Computed values

- SrZn2InGa in I4mm, (100) surface, 4.4 Å film: r2SCAN calculated VBM–CBM gap 0.00 eV